Computed values

According to DFT (r2SCAN), ordered CdS0.2Te0.8 [R3m] has an average volume per atom of 33 Å^3/atom.

According to hybrid DFT (HSE06), As1 F6 Na1 Rb2 [Fm-3m] has a computed energy gap of 6.0 eV.

At the DFT (PBEsol) level, Nb2 Ru1 [I4/mcm] shows a lowest optical-branch frequency at the BZ center (negative for an imaginary mode) of 77.20 cm⁻¹.

According to MACE-MPA-0 (machine-learned potential), Au1 Br1 O2 Sr2 [R-3m] has an average volume per atom of 24 Å^3/atom.

According to SevenNet-l3i5 (machine-learned potential), Nb6NiAu [Pm-3] (remark: without LO-TO splitting) has a highest phonon wavenumber at q = 0 (without LO–TO splitting) of 241 cm⁻¹.

According to GW (G₀W₀@HSE06), Ca1 Cl1 I1 [C2/m] (-3% uniaxial strain along [001]) has a computed energy gap of 6.9 eV.

According to MS-B86bl, TiZr2MoN4 [P3m1] (on the lattice of TiNb2MoN4) has a D(E) averaged from about 0.2 eV below to about 0.2 eV above EF of 0.487 states/eV per atom, a spin polarisation near the Fermi level of 3.51 % and a largest local magnetic moment (spin contribution) of 0.482 μB.

At the r2SCAN+D3(BJ)-ATM+SOC level, Ga1 S4 Sr1 Tl1 [P4/nbm] shows an electron band mass of 0.34 m_e.

At the PBEsol+D3(BJ) level, Li10N3Br [P-6m2] (+1% biaxial strain in the (0001) plane) shows an energy relative to the unstrained structure of 0.822 meV/atom and a mean in-plane stress σ∥ (positive = tensile) of 1.260 GPa.

According to DFT (r2SCAN), Na5LiO6 [R32] (remark: doubtful: the cell and its end members may not have kept one structure) has a formation energy referenced to the P-6m2 phases of LiO and NaO of 66.22 meV/atom.

According to DFT (r2SCAN), Cr1 V7 [I4/mmm] (-1.5% biaxial strain in the (001) plane) (remark: without LO-TO splitting) has a highest phonon wavenumber at q = 0 (without LO–TO splitting) of 293 cm⁻¹.

According to r2SCAN+D3(BJ)-ATM, O8 Se1 Te3 [C2] has an electron band mass of 1.09 m_e.

At the hybrid DFT (HSE06) level, C2 Lu4 Sb1 Sn1 [P-6m2] (on the lattice of Sc4SnC2Sb) shows a D(E) averaged from about 0.2 eV below to about 0.2 eV above EF of 0.240 states/eV per atom.

At the SevenNet-l3i5 (machine-learned potential) level, Cu1 Ta1 Ti1 [P4/nmm] (at 3 GPa) shows a lowest optical-branch frequency at the BZ center (negative for an imaginary mode) of 85.02 cm⁻¹.

At the DFT (r2SCAN) level, Ag1 F6 K2 Rh1 [Fm-3m] shows an average volume per atom of 16 Å^3/atom.

According to DFT (PBEsol), Cr2MoRh6Pt3 [C2/m] has a B0 of 278 GPa.